First-principles data

We ran r2SCAN+rVV10 on monoclinic C₄H₁₃Na₅O₁₆P₂ in C2/c and found that its band-gap shift per unit pressure is -53.6 meV/GPa, its calculated change in band gap per unit volumetric strain is 2.09 eV, its calculated logarithmic volume derivative of the minimum direct bandgap is 1.99 eV and its bulk modulus −V(∂P/∂V) is 39.0 GPa. When tetragonal Sr₅B₄TeO₁₄ in P4/mnc is calculated with r2SCAN, the band-gap shift per unit pressure is 30.6 meV/GPa, the calculated change in band gap per unit volumetric strain is -2.65 eV, the calculated logarithmic volume derivative of the minimum direct bandgap is -3.05 eV and the bulk modulus −V(∂P/∂V) is 86.5 GPa. When orthorhombic CrAlMgS₄ in Imma is calculated with r2SCAN, the band-gap shift per unit pressure is 14.9 meV/GPa, the calculated change in band gap per unit volumetric strain is -1.31 eV, the calculated logarithmic volume derivative of the minimum direct bandgap is -0.81 eV, the d ln μ/d ln V of the magnetic moment μ is 0.33 and the bulk modulus −V(∂P/∂V) is 87.6 GPa. We ran r2SCAN+U+rVV10 on monoclinic Fe(NH₃)₂C₂O₄ in C2/c and found that its band-gap shift per unit pressure is -110 meV/GPa, its calculated change in band gap per unit volumetric strain is 2.47 eV, its calculated logarithmic volume derivative of the minimum direct bandgap is 2.56 eV, its d ln μ/d ln V of the magnetic moment μ is -0.04 and its bulk modulus −V(∂P/∂V) is 22.4 GPa. We ran r2SCAN+rVV10 on rhombohedral PaFrCl₆ in R3̄m and found that its band-gap shift per unit pressure is -30.1 meV/GPa, its calculated change in band gap per unit volumetric strain is 0.38 eV, its calculated logarithmic volume derivative of the minimum direct bandgap is 0.38 eV and its bulk modulus −V(∂P/∂V) is 12.7 GPa. We ran r2SCAN+rVV10 on Cd2Zn2TeSe3 in C2 and found that its band-gap shift per unit pressure is 51.0 meV/GPa, its calculated change in band gap per unit volumetric strain is -2.90 eV, its calculated logarithmic volume derivative of the minimum direct bandgap is -2.90 eV and its bulk modulus −V(∂P/∂V) is 56.8 GPa. When triclinic K₂Co(SeO₄)₂·2H₂O in P1̄ is calculated with r2SCAN+U, the band-gap shift per unit pressure is 12.2 meV/GPa, the calculated change in band gap per unit volumetric strain is -0.37 eV, the calculated logarithmic volume derivative of the minimum direct bandgap is -0.36 eV, the d ln μ/d ln V of the magnetic moment μ is 0.00 and the bulk modulus −V(∂P/∂V) is 30.1 GPa. We ran r2SCAN on ScRuSbO6 in P42nm and found that its band-gap shift per unit pressure is 0.1 meV/GPa, its calculated change in band gap per unit volumetric strain is -0.01 eV, its calculated logarithmic volume derivative of the minimum direct bandgap is -0.02 eV, its d ln μ/d ln V of the magnetic moment μ is 0.18 and its bulk modulus −V(∂P/∂V) is 215 GPa. When tetragonal perovskite TiPbO₃ is calculated with r2SCAN, the band-gap shift per unit pressure is -50.9 meV/GPa, the calculated change in band gap per unit volumetric strain is 2.10 eV and the bulk modulus −V(∂P/∂V) is 41.3 GPa. As measured, TiPbO3 (P4mm) has a bulk modulus of 82.4 GPa (tetragonal perovskite, Birch-Murnaghan fit, K0' assumed 4.0, X-ray diffraction compression). We ran r2SCAN+rVV10 on In2SnTe in I-42d and found that its band-gap shift per unit pressure is 140 meV/GPa, its calculated change in band gap per unit volumetric strain is -5.38 eV, its calculated logarithmic volume derivative of the minimum direct bandgap is -5.38 eV and its bulk modulus −V(∂P/∂V) is 38.5 GPa. We ran r2SCAN+U on Ca2CrO4Cl in Pbcm and found that its band-gap shift per unit pressure is 7.1 meV/GPa, its calculated change in band gap per unit volumetric strain is -0.45 eV, its calculated logarithmic volume derivative of the minimum direct bandgap is -0.37 eV, its d ln μ/d ln V of the magnetic moment μ is 0.10 and its bulk modulus −V(∂P/∂V) is 62.9 GPa. We ran r2SCAN on hexagonal RbMgF3 in P63/mmc and found that its band-gap shift per unit pressure is 123 meV/GPa, its calculated change in band gap per unit volumetric strain is -8.00 eV, its calculated logarithmic volume derivative of the minimum direct bandgap is -8.00 eV and its bulk modulus −V(∂P/∂V) is 65.0 GPa.